Compound, System, Functional, Remark, Result
(10-14)-oriented CoCl2 surface, "ligand transfer Cl* + Al(CH3)3 → CH3* + AlCl(CH3)2, which hands CH3 to a top Co atom (originally bonded to 5 Cl), simulation cell with a 1.49 nm² cross-section parallel to the surface", transition-state theory on rev-vdW-DF2//r2SCAN+rVV10, r2SCAN+rVV10 missed its lab check on barriers; a higher saddle may lie on the way; a lower path may exist; the products lie above the transition state, "log10 k_ads→TS (s⁻¹) at 150 °C, adsorbed state as reactant 7.6; log10 k_ads→TS (s⁻¹) at 250 °C, adsorbed state as reactant 8.7; log10 k_ads→TS (s⁻¹) at 350 °C, adsorbed state as reactant 9.5"
"hydroxylated m-ZrO2(-111), 2.3 terminal OH, 2.3 bridging OH and 2.3 H2O nm⁻²", "etch step HBr(g) → Br (on 1 Zr) + H (on 1 O) (HBr splitting its H-Br bond, starting over Zr and O), computational cell spanning 1.33 nm² in the surface plane", transition-state theory on HSE06-D3(BJ)//r2SCAN+rVV10, not checked against measurements, log10 of the elementary-step rate constant in s⁻¹ from the adsorbed state at T = 25 °C 11.5; log10 of the elementary-step rate constant in s⁻¹ from the adsorbed state at T = 250 °C 12.1; log10 of the elementary-step rate constant in s⁻¹ from the adsorbed state at T = 600 °C 12.3